{"formula": "zinc-blende GaAs", "sg": "F-43m", "case": "F on As's site", "xc": "HSE06", "nearest-neighbour distance dNN of F (neighbour: Ga), charge +2 [angstrom]": 2.06, "distance of the F atom from the lattice site, charge +2 [angstrom]": 0.79, "nearest-neighbour distance dNN of F (neighbour: Ga), charge 0 [angstrom]": 2.03, "distance of the F atom from the lattice site, charge 0 [angstrom]": 1.13}
{"formula": "diamond cubic Si", "sg": "Fd3̄m", "case": "Tl at a substitutional site, charge 0, spin 1/2, about C3v symmetry, nucleus: Si with 4 Si at 2.35 to 2.36 Å, 7.89 Å from the atom with the most spin, mean of 3 alike", "xc": "r²SCAN on HSE06 geometries", "remark": "probably depends on the cell's size; the isotropic part lacks core polarization", "²⁹Si a_iso [MHz]": -3.04, "b(²⁹Si) (A∥ = a + 2b) [MHz]": -1.55}
{"formula": "clean Ru(0001) surface", "case": "reaction [C2H3O2]* + HfCp2Cl2 → Cl* + [C2H3O2]Hf(C5H5)2Cl* (HfCp2Cl2 = dichlorobis(cyclopentadienyl)hafnium) at a full inhibitor layer of acetic acid (bound by AcOH → C2H3O2* + ½ H2; 7.6 per nm²), less one molecule per cell,, surface cell area 1.57 nm²", "xc": "r²SCAN+rVV10", "remark": "not checked against measurements", "E(adsorbed products) − E(separated reactants) [eV]": -0.99}
{"formula": "zinc-blende GaSb", "case": "Ga-site Ge, q = +1, defect density 1×10²⁰ cm⁻³, without phonon-carrier scattering", "xc": "r²SCAN + T-matrix and Boltzmann transport", "remark": "this method missed its lab check on dopants that give free carriers; the defect's scattering is probably a little low; the change in the bonds probably reaches beyond the atoms calculated", "lattice contribution to the thermal conductivity at 200 K [W/m-K]": 54.5, "lattice contribution to the thermal conductivity at 400 K [W/m-K]": 24.5, "lattice contribution to the thermal conductivity at 600 K [W/m-K]": 14.9}
{"formula": "gaseous MoCp2Cl2", "case": "name: dichlorobis(cyclopentadienyl)molybdenum", "xc": "PBE0-D3(BJ)//ωB97X-D3(BJ)", "remark": "not checked against measurements", "vertical ionization potential [eV]": 6.80, "adiabatic ionization potential [eV]": 6.50, "electron affinity (vertical) [eV]": 0.28, "EA (adiabatic, anion made up of loosely associated fragments) [eV]": 1.58, "VDE of the anion (dissociated into weakly bound fragments) [eV]": 3.15}
{"formula": "the reaction SiCl3* → SiCl2* + Cl* on Ni-terminated δ-Ni2Si(100) (axes b < a < c)", "xc": "RPBE//rev-vdW-DF2", "activation energy (Ea) relative to the adsorbed reactant state [eV]": 0.39}
{"formula": "amorphous SiO2 with 4.1 OH per nm²", "case": "band of the umbrella of CH3 bonded to N (mixed with the antisymmetric deformation of CH3 bonded to N; 4 modes per cell) at the reacting site before the step O-H* + O-Hf(C5H5)(NMe2)2* → (O)2Hf(C5H5)(NMe2)* + HNMe2 (earlier: HfCp(NMe2)3 binds at O-H and loses NMe2 as HNMe2), 1.5 nm² cell", "xc": "r²SCAN+rVV10", "remark": "such values missed their lab check in r2SCAN+rVV10; one small patch, and a learned potential made the glass", "position of the band's lowest-lying mode in the harmonic approximation [cm⁻¹]": 1427, "upper end of the band's harmonic frequency range [cm⁻¹]": 1459}
{"formula": "the reaction Al(C2H5)(acac)* → Al(acac)* + C2H5* on Al/Ir-terminated IrAl(110)", "case": "acac: acetylacetonate", "xc": "optB88-vdW//rev-vdW-DF2", "remark": "this method puts whole depositions too far uphill", "ΔEr (each adsorbed species calculated separately) [eV]": 0.17}
{"formula": "amorphous In-Ga-Zn-O (In:Ga:Zn = 2:1:2)", "case": "In atom (neighbours O at 2.13, 2.17, 2.18, 2.21, 2.21 and 2.24 Å; nearest metal Zn at 2.96 Å; 4.85 Å from the defect) at an O vacancy (charge +1; the missing O was bonded to 1 In and 3 Zn; nearest metals In at 2.2 Å, Zn at 2.2 Å, Zn at 2.3 Å, Zn at 2.5 Å and Zn at 3.7 Å)", "xc": "HSE06 on r²SCAN geometries", "remark": "not checked against measurements; a learned potential made the glass; it may ionize in a larger cell; this method's Ga and In couplings were 30 to 70% too small in two measured radicals; the isotropic part lacks core polarization; this form is never the stable one in HSE06", "A_iso(¹¹⁵In) [MHz]": 116, "smallest-magnitude principal value of the ¹¹⁵In hyperfine tensor [MHz]": 115, "intermediate-magnitude principal value of the ¹¹⁵In hyperfine tensor [MHz]": 116, "largest-magnitude principal value of the ¹¹⁵In hyperfine tensor [MHz]": 117}
{"formula": "clean Cu(111) surface", "case": "iodoethane adsorbed, surface cell area 0.88 nm²", "xc": "r²SCAN+rVV10", "change in the surface-normal dipole moment per cell on adsorption, positive if its positive end is on the vacuum side [e Å]": 0.58, "change in work function upon adsorption [eV]": -1.17, "zero-point energy (ZPE) contribution to the adsorption energy [eV]": -0.01, "adsorption entropy from harmonic vibrational frequencies at 250 °C and 1 bar [J/(mol K)]": -152}
{"formula": "a-Si₃N₄ with 4.3 NH₂/nm² and 4.3 NH/nm²", "case": "reaction [C2H3O2]* + RuCpEt(CO)2 → [C2H3O2]Ru(C5H5)Et(CO)* + CO (RuCpEt(CO)2 = dicarbonyl(cyclopentadienyl)(ethyl)ruthenium) at a full inhibitor layer of acetic acid (bound by AcOH + NH2* → C2H3O2* + NH3; 4.3 per nm²), less one molecule per cell,, surface cell area 1.16 nm²", "xc": "r²SCAN+rVV10", "remark": "not checked against measurements; an unconfirmed saddle; its edge-sharing tetrahedra may be unusually reactive; one patch of a glass that a learned potential made; the slab has a lower form", "apparent activation energy relative to the separated reactants [eV]": 1.71, "activation energy Ea referenced to the adsorbed state [eV]": 2.57}
{"formula": "amorphous GaZnO_x (Ga/Zn = 1/5)", "case": "Ga atom (neighbours O at 1.82, 1.83 and 1.86 Å; H at 1.62 Å; nearest metal Zn at 3.09 Å; 1.39 Å from the defect) at an O vacancy holding two H (charge +2; as one H on metal and a hydroxyl; the missing O was bonded to 2 Ga and 1 Zn; nearest metals Ga at 1.4 Å, Zn at 1.9 Å, Ga at 2.3 Å, Zn at 3.6 Å and Zn at 3.6 Å)", "xc": "r²SCAN ΔSCF", "remark": "not checked against measurements; a learned potential made the glass; includes a lasting rearrangement of the glass; without the cell's charged background, about 0.2 eV higher per unit of positive charge", "ΔBE(Ga 2p) relative to the Ga mean in the defect-free film [eV]": 0.23}
{"formula": "an isolated pair of neutral Ca and Ga atoms", "case": "lowest electronic state found, head-on collision, by centre-of-mass energy", "xc": "scalar-relativistic LDA", "remark": "not checked against measurements", "minimum interatomic separation R_min in a collision at 1000 eV [angstrom]": 0.520, "minimum interatomic separation R_min in a collision at 3000 eV [angstrom]": 0.3522}
{"formula": "dissociative electron capture by gaseous CuO₂ to give CuO + O⁻", "xc": "B2GP-PLYP-D3(BJ)//ωB97X-D3(BJ)", "remark": "not checked against measurements; the double hybrid and the other functionals disagree; a ground state's spin is unsure", "thermochemical reaction threshold ΔE(0 K) [eV]": 0.32}
{"formula": "monoclinic ZrO2", "sg": "P21/c", "case": "Fe on Zr's site, charge +2, spin 3, about C1 symmetry, nucleus: O with 1 Fe at 2.21 Å and 2 Zr at 2.25 to 2.30 Å, 2.21 Å from the atom with the most spin", "xc": "r²SCAN on HSE06 geometries", "eQV_zz/h at the ¹⁷O nucleus [MHz]": -12.9, "net spin within the atom's Voronoi cell [electrons]": 0.923}
{"formula": "ZnO with 33.3% cation-site Mg doping in the layered-hexagonal (h-BN-type) phase, layers held planar", "case": "in-plane lattice fixed to that of wurtzite (0001) at +1% biaxial strain, one Zn₃₂Mg₁₆O₄₈ special quasirandom structure", "xc": "r2SCAN", "remark": "not checked against measurements", "lattice constant a [angstrom]": 3.279, "c-axis lattice parameter [angstrom]": 4.640}